{"formula": "(11-20)-oriented Ta2CAl surface", "sg": "R-3m, No. 166", "case": "6.2 Å thick", "xc": "GGA-PBE", "theoretical band gap Eg [eV]": 0.0, "measured": "bulk Ta2CAl (211 MAX phase, P63/mmc): band gap = 0 eV (a metal, no gap)"}
{"formula": "Ta2SiC", "sg": "P4/mmm", "xc": "GGA-PBE", "electronic DOS in a window of about ±0.4 eV centered on the Fermi energy [states/eV per atom]": 0.462, "ΔH_mix relative to TaC (Fm-3m) and TaSi (Fm-3m) [meV atom⁻¹]": 441.7}
{"formula": "monoclinic indium monoselenide", "sg": "C2/m, No. 12", "case": "2D form, N = 2 layers", "xc": "PBE+D3(BJ)", "cleavage energy [J m-2]": 0.5}
{"formula": "Hf2Ta3CN4", "sg": "Cm", "xc": "PET-OMat-S (machine-learned potential)", "G_Hill [GPa]": 120.6, "Hill-averaged Young's modulus [GPa]": 315.3, "largest normal-mode wavenumber at the simulation cell's Brillouin-zone center [cm-1]": 677.1, "Poisson's ratio (Hill)": 0.308, "polycrystalline P-wave velocity [km/s]": 5.525, "shear sound speed (polycrystalline) [km/s]": 2.912}